Simulation summary

At the r2SCAN level, Hf at the Lu position (Hf_Lu) in perovskite lanthanum lutetium oxide (on 1 of 8 sublattice sites) shows a net spin moment of the cell of 1 μB and a largest spin moment on one atom of 0.205 μB.

At the HSE06 level, neutral interstitial Ge (Ge_i) in ordered Sn0.3Ge0.3Si0.4 (Cm) (30-atom host supercell, chemical potentials taken from the elemental phases) (remark: doubtful: it includes the strain energy of another functional's geometry) shows a formation energy of 3.6 eV.

At the SG4 level, a neutral Nb vacancy defect (Vac_Nb) (site 2 of 3) in Zr2Nb5C3 (R-3m) (supercell size: 40 atoms) shows a density of states within about 0.4 eV of the Fermi level of 0.755 states/eV per atom.

Experimentally, undoped Ba3V2O8 (rhombohedral, R-3m) has an optical gap of 4.0 eV (fundamental absorption boundary, optical absorption). According to HSE06, Lu at the vanadium position (Lu_V) in palmierite-type barium orthovanadate (on 1 of 4 sublattice sites) (remark: doubtful: two programs disagree under PBEsol) has a calculated widest gap near the Fermi level of 2.424 eV and a largest spin moment on one atom of 0.840 μB.

At the r2SCAN level, Mn3Pt2Ni5 (Pmmm) shows a formation energy of -0.2 eV/atom.

According to HSE06, the (100) surface of Mg3MnO4 (I4/mmm) (10.6 Å film) (remark: not the ground state) has an ionization potential of 3.1 eV.

At the r2SCAN level, HfMo2Ga2 (P4/mbm) shows a formation energy of -0.3 eV/atom.

According to OFR2, B at the C position (B_C) in Sr2IrAuC (P4/mmm) (on 1 of 6 sublattice sites) has a density of states within about 0.4 eV of the Fermi level of 0.384 states/eV per atom.

According to r2SCAN, neutral interstitial As (As_i) in neptunium diarsenide (P4/nmm) (in the neptunium-rich limit, using a cell of 24 atoms) has a formation energy of 2.6 eV.

According to PBEsol, Y2PdSe(11-20) (R-3m) (5.9 Å thick film) has a surface energy of 1.2 J/m2.

At the HSE12 level, Sc2HfB6 (P6/mmm) shows a calculated band gap of 0.0 eV.

At the r2SCAN level, Cu2SnP2(11-20) (P-3m1) (7.6 Å thick film) shows a work function of 4.6 eV.